Calculated properties

InGaZnO4 quenched into the amorphous state at 3 K ps⁻¹, Ga atom (bonded to 4 O; 3.52 Å from the defect) at interstitial H (charge -1; as H on metal; nearest metals Ga at 1.6 Å, In at 2.1 Å, Zn at 2.6 Å, Zn at 3.2 Å and Zn at 3.3 Å)
functional: LAK on r2SCAN geometries
remark: such values missed their lab check; a learned potential made the glass; usually not the lowest form at this charge; includes a lasting rearrangement of the glass
C_Q(⁷¹Ga): 17.4 MHz